| crystal | symmetry | system | theory | remark | result |
|---|---|---|---|---|---|
| ordered Zr<sub>0.2</sub>Ti<sub>0.8</sub> (110) surface | No. 87 | film 13.9 angstroms in thickness | HSEsol | - | E<sub>vac</sub> − E<sub>F</sub> 3.4 eV |
| AgAlS2 | P3m1 | Co substituting for Ag, 1 in 9 | r²SCAN+rVV10 | - | ΔE<sub>sub</sub> 0.8 eV |
| NaSr3Sb2H | Immm | - | GGA-PBEsol | without LO-TO splitting | highest-frequency Γ mode without LO–TO splitting 979 cm⁻¹ |
| Zr<sub>5</sub>Ge<sub>3</sub>N | No. 193 | - | HISS | - | K<sub>0</sub> 164 GPa |
| calcium iron carbide (CaFeC) | No. 129 | (101) facet, film 12.6 angstroms in thickness | mBEEF | - | average DOS within approximately ±0.2 eV of the Fermi level 0.559 states/eV per atom |
| WCl4 | C2/m | - | SCAN+rVV10 | - | average volume per atom 23 Å³/atom |
| Mg-Zr-Au-Ag compound MgZrAuAg | No. 216 | neutral Zr-on-Mg antisite defect, 32-atom simulation cell, with respect to the elemental phases | r²SCAN | - | formation energy E<sub>f</sub> 1.1 eV |
| Y-Ag compound Y<sub>3</sub>Ag<sub>8</sub> | - | (001)-oriented film, ~11 Å thick ({210} of the parent cubic lattice), outermost Ag replaced by Cu | r²SCAN | - | E<sub>vac</sub> − E<sub>F</sub> 3.5 eV |